Within r2SCAN, a (010) slab of TaBiO₄ [Pnc2] (O-terminated, with O and BiTa beneath, from the bulk band edges) is found to have an electron affinity of 3.17 eV.
Within r2SCAN, a (001) slab of Mg₂C₃ [C2/m] (Mg-terminated, with C beneath, from the bulk band edges) is found to have an ionization energy of 2.96 eV.
Interstitial Sc in 2H-CuScO2 [P63/mmc] was studied in r2SCAN with HSE06 band edges (remark: further charges may be stable), where its transition level above valence band (+3/+2) equals 1.93 eV, its transition level below conduction band (+3/+2) equals 1.74 eV, its transition level above valence band (+2/+1) equals 2.00 eV, its transition level below conduction band (+2/+1) equals 1.67 eV, its transition level above valence band (+1/-1) equals 2.43 eV and its transition level below conduction band (+1/-1) equals 1.24 eV.
Within HSE06, an Al dopant on a Sc site adjacent to a Mg dopant on a Sc site in bixbyite Sc₂O₃ (remark: the host may rearrange around Al_Sc–Mg_Sc(+2); the host may rearrange around Mg_Sc(+1)) is found to have a binding energy (positive if they attract) (Al_Sc(+1) + Mg_Sc(+1) → Al_Sc–Mg_Sc(+2)) of 0.16 eV.
Within r2SCAN, a (110) slab of Zn₂Ag₂F₇ [Fd3̄m] (terminated by half a plane of F, with half a plane of AgZn, half a plane of F and AgZnF₃ beneath) is found to have a work function of 7.09 eV.
A Cr dopant on a Mg site in MgBaAsF [P4/nmm] was studied in r2SCAN with HSE06 band edges, where its emission width at 300 K (hole capture at charge -1) equals 0.39 eV.
Within r2SCAN with HSE06 band edges, a C dopant on a P site in AgGeSiP₃ [Cm] (2a site, fractional coordinates 0.82, 0, 0.58, growth limit where the defect forms most readily) is found to have a formation energy with Fermi level in mid gap of 1.63 eV.
Within HSE06, a N dopant on an O site in K₂GeI₆O₁₈ [R3̄] (site (0.08, 0.16, 0.1), multiplicity 18, Wyckoff letter f) is found to have a transition level above valence band (+3/+2) of 1.08 eV and a transition level below conduction band (+3/+2) of 3.45 eV.